[HISS + transition-state theory with a kT/h prefactor] a C dangling bond (backed by three Si) near the interface of SiO2 on the polar faces of 4H-SiC, 0.8 Å into the 4H-SiC from interface 2, the C face, (000-1), of 4H-SiC against SiO2, total charge +1, reaction: C-F → bare C + F in a nearby bond (remark: one path at one site in one model; a doubtful saddle; an unconfirmed saddle; not checked against measurements): log10 of the reverse rate per second at 125 °C = 1.9, log10 of the reverse rate per second at 400 °C = 6.6